Calculated properties

With DFT (r2SCAN), we obtain for TiRhGa (space group P63/mmc) a log-log slope of magnetic moment versus volume of 2.76 and a K of 175 GPa.

Calculations on Cu2Cr3SbS8 (space group R-3m) with DFT (r2SCAN) yield a log-log slope of magnetic moment versus volume of 0.49 and a K of 92.6 GPa.

With r2SCAN+U, we obtain for Ca8Fe5W3O24 (space group P-1) a log-log slope of magnetic moment versus volume of 0.01 and a K of 164 GPa.

Calculations on La2ZrFe9 (space group R-3m) with DFT (r2SCAN) yield a log-log slope of magnetic moment versus volume of 0.76 and a K of 105 GPa.

Calculations on FeRu5Ga4 (space group P4/mmm) with DFT (r2SCAN) yield a log-log slope of magnetic moment versus volume of 1.09 and a K of 228 GPa.

Calculations on ScTiCoRu (space group F-43m) with DFT (r2SCAN) yield a log-log slope of magnetic moment versus volume of 2.29 and a K of 158 GPa.

With r2SCAN+rVV10, we obtain for NbSe2 (niobium(IV) selenide) (space group P63/mmc) a log-log slope of magnetic moment versus volume of 2.17 and a K of 36.3 GPa.

Calculations on MnFe2Pt (space group I4/mmm) with DFT (r2SCAN) yield a log-log slope of magnetic moment versus volume of 0.68 and a K of 159 GPa.

Calculations on Ca8GaAl2 (space group C2/m) with DFT (r2SCAN) yield a log-log slope of magnetic moment versus volume of 1.40 and a K of 27.2 GPa.

Calculations on NbFeNiRu (space group Pmmm) with DFT (r2SCAN) yield a log-log slope of magnetic moment versus volume of 1.26 and a K of 214 GPa.

With DFT (r2SCAN), we obtain for Ca2MgRuO6 (space group P21/c) a log-log slope of magnetic moment versus volume of 0.07 and a K of 148 GPa.

With r2SCAN+U, we obtain for Mg2MnIrO6 (space group R3) a log-log slope of magnetic moment versus volume of 2.75 and a K of 150 GPa.

Calculations on Mn2Pt6B (space group Fm-3m) with DFT (r2SCAN) yield a log-log slope of magnetic moment versus volume of 0.10 and a K of 218 GPa.

Calculations on Sc4Mo3 (space group Cmme) with DFT (r2SCAN) yield a log-log slope of magnetic moment versus volume of 1.49 and a K of 84.1 GPa.

With r2SCAN+U, we obtain for La2CrO5 (space group Pnma) a log-log slope of magnetic moment versus volume of 0.26 and a K of 114 GPa.

With DFT (r2SCAN), we obtain for TaCo4Zn (space group F-43m) a log-log slope of magnetic moment versus volume of 1.54 and a K of 196 GPa.